compound, space group, functional, remark, result
cubic SnCoAu₂, "Fm3̄m, cubic", GGA-PBEsol, -, total magnetic moment per atom 0.4 μB per atom
tetragonal Ge₃S₂Se, "I4/mmm, tetragonal", PET-MAD-S 1.6 (machine-learned potential), without LO-TO splitting, highest optical phonon frequency at Γ 193 cm⁻¹
tetragonal TaNbC₂, "P4/mmm, tetragonal", LAK, -, V/N 12 A^3/atom
tetragonal Ti₄CaSrPb₂O₁₂, "I4/mmm, tetragonal", DFT-LDA, doubtful, electron band mass 0.58 m0